Simulation summary

Calculations on P on Si's site next to a vacancy of N in β-Si3N4 in P63/m (charge -1, spin 1/2, on the N site with 3 Si at a mean 1.74 Å, about C1 symmetry, nucleus: Si with 4 N at 1.73 to 1.74 Å, 5.03 Å from the atom with the most spin) with DFT-HSE06 (remark: this charge is never the stable one; the isotropic part lacks core polarization) yield an isotropic hyperfine constant a(²⁹Si) of -48.5 MHz and a ²⁹Si anisotropic hyperfine parameter b (with A∥ = a + 2b) of -2.49 MHz.
Calculations on a Se-vacancy complex (VSi–SeSi) in diamond cubic Si in No. 227 (charge -1, spin 1/2, about Cs symmetry, nucleus: Si with 4 Si at 2.36 to 2.38 Å, 6.22 Å from the atom with the most spin, mean of 2 alike) with PBEsol on HSE06 geometries (remark: not a gapped ground state in this method; sensitive to the k-mesh; rough, as it's sensitive to the k-mesh; the isotropic part lacks core polarization) yield an isotropic hyperfine constant a(²⁹Si) of -9.51 MHz and a ²⁹Si anisotropic hyperfine parameter b (with A∥ = a + 2b) of -1.08 MHz.
Calculations on a Mg atom occupying a Si lattice site (MgSi) in α-quartz SiO2 (charge -1, spin 1/2, about C1 symmetry, nucleus: Si with 4 O at 1.60 to 1.65 Å, 1.65 Å from the atom with the most spin) with r2SCAN on HSE06 geometries (remark: HSE06, which gave the structure, may spread the hole too far; the isotropic part lacks core polarization) yield an isotropic hyperfine constant a(²⁹Si) of 31.1 MHz and a ²⁹Si anisotropic hyperfine parameter b (with A∥ = a + 2b) of -0.83 MHz.
With DD-PBE0 on HSE06 geometries, we obtain for As on Si's site next to a vacancy of Si in 4H-SiC in P63mc (4H polytype, charge -1, spin 1, on the quasi-cubic site of Si and the quasi-cubic site of Si, about C1 symmetry, nucleus: Si with 4 C at 1.84 to 1.90 Å, 1.84 Å from the atom with the most spin) (remark: the isotropic part lacks core polarization) an isotropic hyperfine constant a(²⁹Si) of 13.2 MHz and a ²⁹Si anisotropic hyperfine parameter b (with A∥ = a + 2b) of -0.67 MHz.
Calculations on a vacant O site next to antisite N on the O sublattice (VO–NO) in Si2N2O in No. 36 (charge 0, spin 1/2, about Cs symmetry, nucleus: Si with 4 N at 1.69 to 1.73 Å, 1.69 Å from the atom with the most spin, mean of 2 alike) with PBEsol on HSE06 geometries (remark: the isotropic part lacks core polarization) yield an isotropic hyperfine constant a(²⁹Si) of 25.0 MHz and a ²⁹Si anisotropic hyperfine parameter b (with A∥ = a + 2b) of -1.10 MHz.